Computed values

amorphous In-Zn oxide (In:Zn = 1:1), Zn atom (bonded to 4 O; 2.16 Å from the defect) at an O vacancy (charge +2; the missing O was bonded to 1 In and 3 Zn; nearest metals In at 1.9 Å, Zn at 2.2 Å, Zn at 2.6 Å, Zn at 3.0 Å and Zn at 3.3 Å) / DFT (r2SCAN) (remark: not checked against measurements; a learned potential made the glass; includes a lasting rearrangement of the glass; without the cell's charged background, about 0.2 eV higher per unit of positive charge; with the core hole its sign may differ) / Zn 1s binding energy shift in the initial-state approximation, relative to the Zn mean in the pristine film 0.42 eV / defect-induced initial-state shift in the Zn 1s binding energy of the same atom 0.40 eV
a Ge dangling bond (backed by two Si and one Ge) near the interface of SiO2 on relaxed Si0.5Ge0.5(001), 0.5 Å into the Si0.5Ge0.5 from interface 2, total charge 0, reaction: Ge-H + HF → Ge-F + H2 / hybrid DFT (HSE06) (remark: one path at one site in one model; the products have a lower arrangement; not checked against measurements) / energy of the reaction end point, taking the isolated charge-neutral passivated site plus HF(g) as zero 0.66 eV
hydroxylated (1̄11) surface of monoclinic HfO₂ (2.3 terminal OH/nm², 2.3 bridging OH/nm², 2.3 H₂O/nm²), surface Hf atom (bonded to 6 O, and to O of the adsorbate; 1.9 Å below the adsorbate-free surface's top heavy atom) beside the adsorbed product of the step O-H* + AlMe2(OiPr) → O-AlMe(OiPr)* + CH4, adsorbed at a surface density of 0.76 × 10¹⁴ per cm² / PBEsol ΔSCF on r²SCAN+rVV10 geometries (remark: its lab check passed, but had no case like this; the product may have lower forms; less sure for a transition metal in a compound) / Hf 4f7/2 chemical shift referenced to the substrate's own Hf 4f7/2 line 0.26 eV
Ru(101̄0) with a terrace Cl coverage of 6.5 nm⁻², etch step *RuO2 + *Cl → RuO2Cl(g) (the Ru is an adatom, and takes Cl from the terrace), 0.92 nm^2 surface supercell / r²SCAN+rVV10 (remark: its electronic state is in doubt; r2SCAN+rVV10's magnetism here may be an artefact; the open-shell product is less sure) / zero-point energy correction to the reaction energy, products separated -0.05 eV